Simulation summary

Formula & Symmetry & System & Theory & Remark & Result \\
\hline
α-cristobalite SiO2(101) with 4.9 single silanols per nm² & - & reaction O-SiCl3* + H → O-SiCl2* + HCl (ligand's removal by a hydrogen atom; following O-H* + SiCl4 → O-SiCl3* + HCl; the grafted Si is bonded to one O of the surface), 1.63 nm² cell & r2SCAN+rVV10 & not checked against measurements & adsorption energy before reaction (negative if bound) -0.09 eV; reaction energy (from the separated reactants to the separated products) 0.26 eV; reaction energy (from the separated reactants to the adsorbed products, before desorption) -0.08 eV; desorption energy of the gaseous product 0.34 eV \\
clean RuAl(110) & - & surface Al atom (bonded to 6 Ru and 3 Al, and to 2 C and Ru of the adsorbate; 0.1 Å below the adsorbate-free surface's top heavy atom) beside intact adsorbed tricarbonyl(2,3-dimethylbutadiene)ruthenium, areal coverage of 1.00 per square nanometer & PBEsol ΔSCF on r2SCAN+rVV10 geometries & its lab check passed, but had no case like this; its calibration, in a metal, may not carry over; at best metastable, as a reacted form is lower & core-level Al 2p3/2 binding energy (from the Fermi level, calibrated to one measured line) 72.39 eV \\
[TeO2(HO2)(OH)3]2− in water & - & octahedral, singlet, ligand bound by 1 O, protonated at O; ligand, in any protonation state: peroxide & B3LYP-D4/C-PCM with no outer waters & - & O-H bond length of the most positive H 0.973 Å; zero-point energy 160.2 kJ/mol; coordination number of Te 6 \\
wet-etch step in which aqueous H3O⁺ breaks the Si-Br bond of Si(SiH3)3-Br (a model cluster for silicon previously etched with a halogen) by acid hydrolysis & - & 3 additional explicit water molecules, 1 M etchant, associative mechanism & DLPNO-CCSD(T)/CBS//B3LYP-D4 plus ωB97M-V/SMD solvation & this method missed its lab check; rough, as its top isn't a saddle; probably too high, as the hydronium must stay beside the bond & Gibbs energy barrier at 25 °C (largest rise from the reactants or any minimum reached first) 102.4 kJ/mol; log10 of the Eyring rate per bond in s⁻¹ (25 °C, 1 mol/L of etchant) -5.1 \\
the reaction SiOC(CH3)(CHC(CH3)(O))* → acac* + Si* on Si-terminated MnP-type RhSi(011) (axes b < a < c) & - & acac: acetylacetonate & RPBE//rev-vdW-DF2 & not checked against measurements & reaction energy (each species adsorbed separately) 0.29 eV \\
hydrogen substituting for oxygen at the 180-degree domain wall on (21-30) in wurtzite ZnO & - & IDB* inversion domain boundary, kinks every 2½ unit cells, wall step by motion of these kinks, defect charge +1, 1 defect per 89 Å² of wall & r2SCAN on r2SCAN+rVV10 geometries & not checked against measurements & barrier for the same area of wall without the defect 0.486 eV \\
NH2/NH-terminated amorphous Si3N4 (4.3 NH2/nm², 4.3 NH/nm²) & - & reaction N-H* + Hf(OiPr)4 → N-Hf(OiPr)3* + iPrOH (Hf(OiPr)4 = tetraisopropoxohafnium) at a full inhibitor layer of acetic acid (bound by AcOH + NH2* → C2H3O2* + NH3; 4.3 per nm²), less one molecule per cell,, 1.16 nm² slab cell, gas phase at 10 Pa & transition-state theory on ωB97M-V//r2SCAN+rVV10 & not checked against measurements; crowded by its periodic images; its edge-sharing tetrahedra may be unusually reactive; one patch of a glass that a learned potential made; the slab has a lower form; with estimated vibrations & log10 of the net rate per site in s⁻¹, ignoring competing reactions (150 °C) -0.7; log10 of the net rate per site in s⁻¹, ignoring competing reactions (250 °C) -1.8; log10 of the net rate per site in s⁻¹, ignoring competing reactions (350 °C) -2.5 \\
F on an interstitial site at the (211) twin boundary in C11b-structured WSi2 & - & one solute per 0.85 nm² of boundary area & r²SCAN & not checked against measurements & segregation energy from an interstitial site in bulk WSi2 (negative if bound) (most stable site) -3.26 eV \\
initially unpassivated copper (111) surface with fluorine adsorbed to an areal density of 6.1 atoms/nm² & - & 0.66 nm² surface cell & r2SCAN+rVV10 & from a provisional projection & mean F-Cu ICOHP (added F bonded to 3 Cu, in an fcc hollow) -1.07 eV; mean F-Cu bond order ICOBI (added F bonded to 3 Cu, in an fcc hollow) 0.11 \\
monoclinic HfO2(001) (aminated, bridging NH2: 3.8 nm⁻², bridging OH: 3.8 nm⁻²) & - & full inhibitor layer of aniline (bound by aniline + NH2* → C6H6N* + NH3), in-plane cell area 1.06 nm², areal density of 3.8 molecules/nm² & rev-vdW-DF2//r2SCAN+rVV10 & r2SCAN+rVV10 missed its lab check on layers' densities and losses; the slab has a lower form & mean reaction energy per molecule -0.08 eV; reaction energy of putting back the most weakly held molecule -0.18 eV \\
reaction Ru(EtCp)(dmpd)* + O* → Ru(EtCp)* + CH3C(CH2)CHC(CH2)(CH3)O* on Ru(10-15) & - & dmpd: 2,4-dimethylpentadienyl & optB88-vdW//rev-vdW-DF2 & the same calculation in rev-vdW-DF2 missed its lab check; the saddle is only one stage's, and another may be higher; a lower path, on which other bonds change too, may exist; the barrier may be far too high, as the path may not begin at the reactant's lowest pose; DFT didn't follow the whole path & activation barrier from the separately adsorbed reactants 3.49 eV \\
electron-impact dissociative attachment of GeCl2(CO) gas forming GeCl(CO) and Cl⁻ & - & - & r2SCAN-D4//ωB97X-D3(BJ) & not checked against measurements & thermochemical threshold energy at 0 K -0.06 eV \\
2H-aluminium nitride & - & carbon atom occupying a nitrogen lattice site neighboring hydrogen at an interstitial site, charge +1, spin 1/2, about Cs symmetry, nucleus: N with 4 Al at 1.85 to 1.92 Å, 3.09 Å from the atom with the most spin, mean of 2 alike & PBEsol on HSE06 geometries & - & isotropic ¹⁴N hyperfine coupling a 2.29 MHz; axial ¹⁴N hyperfine coupling b (A∥ = a + 2b) 2.75 MHz; quadrupole coupling eQVzz/h of ¹⁴N 0.33 MHz; net spin on the atom (in its Voronoi cell) 0.052 electrons \\
gas-phase reaction V(NH2)4⁻ → V(NH2)3⁻ + NH2 & - & - & ωB97M-V//ωB97X-D3(BJ) & not checked against measurements & dissociation energy at 0 K 3.40 eV \\
wurtzite gallium mononitride & - & oxygen atom occupying a nitrogen lattice site neighboring fluorine at an interstitial site, charge +1, spin 1/2, about C1 symmetry, nucleus: Ga with 4 N at 1.89 to 1.95 Å, 1.89 Å from the atom with the most spin & r2SCAN on HSE06 geometries & this charge is never the stable one; the isotropic part lacks core polarization; in a test radical the isotropic part was over 25% off the all-electron value & isotropic ⁶⁹Ga hyperfine coupling a -108 MHz; axial ⁶⁹Ga hyperfine coupling b (A∥ = a + 2b) 1.54 MHz \\
clean NiSi(010) (Pnma setting, b the shortest axis) & - & surface Ni atom (bonded to 4 Si, and to Cl of the adsorbate; 0.1 Å above the adsorbate-free surface's top heavy atom) beside reacted AlMeCl2 (split into AlCl2 (on Ni and Si) and CH3 (on Si)), areal coverage of 0.89 per square nanometer & RPBE ΔSCF on r2SCAN+rVV10 geometries & its lab check passed, but had no case like this; the thin slab distorts; the surface is metastable, as it has a lower form; other products may be lower & core-level Ni 2p3/2 binding-energy shift (relative to the substrate's own line) -0.95 eV \\
gas-phase dissociation AlH3(NEtMe2)⁺ → AlH2(NEtMe2)⁺ + H & - & - & ωB97M-V//ωB97X-D3(BJ) & not checked against measurements & dissociation energy at 0 K 0.27 eV \\
H-passivated 4H-SiC(0001) surface with bilayer steps & - & reaction SiHCl(g) + H* → SiH2Cl* (insertion in a surface bond) at a surface C atom at a step's edge, 2.62 nm² surface cell & transition-state theory on rev-vdW-DF2//r2SCAN+rVV10 & not checked against measurements & log10 of the rate of crossing the barrier in s⁻¹ (from the gas at 1 Torr, per free site, 1100 °C) -1.2; log10 of the rate of crossing the barrier in s⁻¹ (from the gas at 1 Torr, per free site, 1350 °C) -0.5; log10 of the rate of crossing the barrier in s⁻¹ (from the gas at 1 Torr, per free site, 1600 °C) -0.1; log10 of the rate constant of crossing the barrier in s⁻¹ (from the adsorbed state, 1100 °C) 7.5; log10 of the rate constant of crossing the barrier in s⁻¹ (from the adsorbed state, 1350 °C) 8.4; log10 of the rate constant of crossing the barrier in s⁻¹ (from the adsorbed state, 1600 °C) 9.0 \\
beta-gallium sesquioxide & C2/m, No. 12 & migration of the Sc_Ga–V_Ga pair, path: the lowest for long-range travel along one line, charge -3 & HSE06 & depends on the cell's size; a rival form or path lies close; not checked against measurements & lowest principal value of the saddle's elastic dipole less the ground state's orientation average (positive if it expands the crystal) -2.4 eV; middle principal value of the saddle's elastic dipole less the ground state's orientation average (positive if it expands the crystal) 4.2 eV; highest principal value of the saddle's elastic dipole less the ground state's orientation average (positive if it expands the crystal) 17.5 eV \\
a-In–Ga–Zn–O with cation ratio In:Ga:Zn = 2:2:1 & - & O atom (of those within 4 Å) whose 1s level changes most at interstitial H (charge -1) & r2SCAN ΔSCF & not checked against measurements; a learned potential made the glass; without the cell's charged background, about 0.2 eV higher per unit of positive charge; some sites aren't minima in HSE06; some sites include a lasting rearrangement of the glass; most sites probably have a lower form & core-level O 1s binding-energy shift (relative to its element's mean in the defect-free film, mean over the 3 sites where it's bonded to 4 In) -0.70 eV; core-level O 1s binding-energy shift (relative to its element's mean in the defect-free film, mean over the 3 sites where it's bonded to 1 In and 2 Ga) -0.20 eV; core-level O 1s binding-energy shift (relative to its element's mean in the defect-free film, mean over the 4 sites where it's bonded to 1 In, 1 Ga and 1 Zn) -0.43 eV \\
amorphous InGaZnO4 of low density (4.75 g/cm³) & - & Zn atom (bonded to 4 O; 3.50 Å from the defect) at interstitial H (charge -1; as a hydroxyl; nearest metals Zn at 2.6 Å, Zn at 2.6 Å, In at 2.7 Å, Ga at 2.8 Å and Ga at 3.1 Å) & r²SCAN & such values missed their lab check; a learned potential made the glass; metals trap two of the electrons, and in HSE06 such forms are almost never as stable as charge +1 & quadrupole coupling C_Q of ⁶⁷Zn 25.2 MHz; field-gradient asymmetry η 0.58 \\
otherwise clean Si0.5Ge0.5(001)-2×1 with its in-plane lattice constant fixed to that of Si (strain −2.0%) & - & reaction SiH2CH3* → SiH2* + CH3* (decomposition of an adsorbed fragment; the group's CH3 moves to a surface Si atom that is three or more bonds from its site, and its Si atom bonds to a surface Ge atom that is two bonds from its site) at the two atoms of one dimer (Si-SiH2CH3 and Si-H), 2.36 nm² surface cell & rev-vdW-DF2//r2SCAN+rVV10 & not checked against measurements; a state with two lone dangling bonds may have a lower, spin-polarized form; one random arrangement of the alloy & reaction energy 0.12 eV \\
Mg and Ta co-doped wurtzite AlN (25% and 12.5% of cation sites, respectively) & - & (0001) growth plane, -2% biaxial strain, one quasi-random Al30Mg12Ta6N48 simulation cell, free of domain walls & r2SCAN+rVV10 & not checked against measurements & elastic constant C11 332 GPa; elastic constant C12 150 GPa; elastic constant C13 114 GPa; elastic constant C33 287 GPa; elastic constant C44 84 GPa \\
gaseous TiF4 & - & name: titanium tetrafluoride & binary-encounter-Bethe (BEB) theory on Hartree-Fock orbitals with an ωB97M-V threshold & not checked against measurements; Hartree-Fock's electronic state may differ from DFT's & electron-impact ionization rate coefficient (Maxwellian electrons, kT = 2 eV) 8.7e-18 m³/s; electron-impact ionization rate coefficient (Maxwellian electrons, kT = 3 eV) 1.8e-16 m³/s; electron-impact ionization rate coefficient (Maxwellian electrons, kT = 5 eV) 2.5e-15 m³/s; electron-impact ionization rate coefficient (Maxwellian electrons, kT = 10 eV) 2.3e-14 m³/s \\